According to r2SCAN, Sc4TeS5 (C2) has a magnetic moment per atom of 0.00 μB/atom.

According to r2SCAN, Ru₅GaAl₇ (I4mm) has a magnetic moment per atom of 0.00 μB/atom.

According to r2SCAN, the (100) surface of Cu4Mo5O17 (P-1) has a valence band maximum below the vacuum level of 5.84 eV.

According to r2SCAN, Sc₂TiAl₆ (I4₁/amd) has a ΔHf of -0.47 eV per atom.

According to r2SCAN, the (11-2) surface of CaLa2ZrO6 (P21/c) has a surface energy σ of 1.11 J/m^2.

At the HSE06 level, Ca₂Ta₂O₇ (P2₁) shows a theoretical VBM–CBM gap of 4.92 eV.

At the r2SCAN level, the (101) Y₂FeIr₅B₂ surface (P4/mbm) shows a work function Φ of 3.47 eV.

According to LDA, Nb2OsAl3 (P63/mmc) has a K0 of 197 GPa.

At the r2SCAN level, Li₂CuAl₄Si₂ (I4/mmm) shows a K0 of 61 GPa.

According to vdW-DF-cx, hexagonal GeSb₄Te₇ has a theoretical VBM–CBM gap of 0.05 eV. Experiment gives GeSb4Te7 (amorphous) an optical gap of 0.5 eV (film, optical transmission).

At the r2SCAN level, the (11-21) LaCo₂Al₃ surface (P6/mmm) shows a work function Φ of 3.53 eV.

According to r2SCAN, NaLi2Sc4W3Mo2Co2 (P4/mmm) has a K0 of 58 GPa.